Calculated properties

## La2Co2SnC (Immm)
r2SCAN results
B0: 88 GPa

## Ti3AuO (Cmcm)
r2SCAN results
B0: 176 GPa

## Pd13Cu2 (P-1)
r2SCAN results
B0: 181 GPa

## Th2In (I4/mcm)
r2SCAN results
B0: 68 GPa

## ordered PdIn0.25Al0.75 (R3)
r2SCAN results
B0: 153 GPa

## Sc2PdGa2 (P4/mbm)
r2SCAN results
B0: 103 GPa

## FeGa2Se4 (P-42m)
r2SCAN results
B0: 47 GPa

## K3Sr2US6 (C2/m)
r²SCAN+rVV10 results
B0: 38 GPa

## Sc6Ge2AsS3 (C2/m)
r2SCAN results
B0: 89 GPa

## SrCaGaSi (Amm2)
r2SCAN results
B0: 43 GPa

## TbIr2Ge2 (P4/nmm)
r2SCAN results
B0: 177 GPa

## alpha-cristobalite aluminum phosphate
r2SCAN results
B0: 12 GPa
expt.: AlPO4 (berlinite, P3121): bulk modulus 36 GPa (single crystal, isothermal, K' assumed 4, diamond anvil cell XRD)